crystal; space group; functional; result
monoclinic Nb₇LaO₁₂; P2₁/c; r2SCAN shifted to the HSE06 gap; "n∞ 3.13; optical dielectric constant 9.77; RI at 589 nm 3.50; long-wavelength Δn 0.251; birefringence at 589 nm 0.473; direct absorption onset at α = 1 μm⁻¹ 1.46 eV"
orthorhombic Bi₆O₇Cl₃F; Pnma; r2SCAN shifted to the HSE06 gap; "n∞ 2.26; optical dielectric constant 5.09; RI at 589 nm 2.34; long-wavelength Δn 0.102; birefringence at 589 nm 0.113; Abbe value 22"
triclinic C₂₂H₂₂N₄; P1̄; r2SCAN+rVV10 shifted to the HSE06 gap; "n∞ 1.80; optical dielectric constant 3.24; RI at 589 nm 1.85; long-wavelength Δn 0.354; birefringence at 589 nm 0.403; Abbe value 23"
Mn2ZrSnO6; R3; r2SCAN+U shifted to the HSE06 gap; "n∞ 2.01; optical dielectric constant 4.06; RI at 589 nm 2.06; long-wavelength Δn 0.041; birefringence at 589 nm 0.045; Abbe value 32"
tetragonal sodium tetrathiostannate (Na₄SnS₄); P4̄2₁c; r2SCAN shifted to the HSE06 gap; "n∞ 2.01; optical dielectric constant 4.04; RI at 589 nm 2.10; long-wavelength Δn 0.013; birefringence at 589 nm 0.010; Abbe value 15"
monoclinic PuK₃Sb₂Te₆; C2/m; r2SCAN+rVV10 shifted to the HSE06 gap; "n∞ 2.92; optical dielectric constant 8.54; RI at 589 nm 3.41; long-wavelength Δn 0.362; birefringence at 589 nm 0.702; direct absorption onset at α = 1 μm⁻¹ 2.06 eV"
orthorhombic Ga₄InS₇; Pmn2₁; r2SCAN+rVV10 shifted to the HSE06 gap; "n∞ 2.45; optical dielectric constant 5.99; RI at 589 nm 2.59; long-wavelength Δn 0.045; birefringence at 589 nm 0.085; direct absorption onset at α = 1 μm⁻¹ 1.35 eV"
TlCdPuCl6; P-31c; r2SCAN+rVV10 shifted to the HSE06 gap; "n∞ 1.73; optical dielectric constant 2.99; RI at 589 nm 1.75; long-wavelength Δn 0.024; birefringence at 589 nm 0.026; Abbe value 44"
CrF5; C2/c; r2SCAN+U+rVV10 shifted to the HSE06 gap; "n∞ 1.90; optical dielectric constant 3.62; RI at 589 nm 2.01; long-wavelength Δn 0.274; birefringence at 589 nm 0.326; direct absorption onset at α = 1 μm⁻¹ 2.50 eV"
K4PaPu3O12; I4/mmm; r2SCAN shifted to the HSE06 gap; "n∞ 2.11; optical dielectric constant 4.46; RI at 589 nm 2.23; long-wavelength Δn 0.086; birefringence at 589 nm 0.210; direct absorption onset at α = 1 μm⁻¹ 2.75 eV"
orthorhombic BaTeS₂; Imm2; r2SCAN+rVV10 shifted to the HSE06 gap; "n∞ 2.42; optical dielectric constant 5.86; RI at 589 nm 2.69; long-wavelength Δn 0.364; birefringence at 589 nm 0.345; direct absorption onset at α = 1 μm⁻¹ 2.13 eV"
trigonal UPdBaO₆; P3̄1c; r2SCAN shifted to the HSE06 gap; "n∞ 2.17; optical dielectric constant 4.70; RI at 589 nm 2.27; long-wavelength Δn 0.199; birefringence at 589 nm 0.242; Abbe value 14"
Cs3HgBr5; Pnma; r2SCAN+rVV10 shifted to the HSE06 gap; "n∞ 1.78; optical dielectric constant 3.18; RI at 589 nm 1.83; long-wavelength Δn 0.042; birefringence at 589 nm 0.044; Abbe value 22"
trigonal AlTbTeO₆; P312; r2SCAN shifted to the HSE06 gap; "n∞ 1.83; optical dielectric constant 3.35; RI at 589 nm 1.85; long-wavelength Δn 0.030; birefringence at 589 nm 0.032; Abbe value 53"
tetragonal CaTl₂P₄O₁₂; I4̄; r2SCAN shifted to the HSE06 gap; "n∞ 1.74; optical dielectric constant 3.01; RI at 589 nm 1.76; long-wavelength Δn 0.050; birefringence at 589 nm 0.058; Abbe value 41"
orthorhombic Al₂RaS₄; Cccm; r2SCAN+rVV10 shifted to the HSE06 gap; "n∞ 2.03; optical dielectric constant 4.12; RI at 589 nm 2.08; long-wavelength Δn 0.033; birefringence at 589 nm 0.036; Abbe value 28"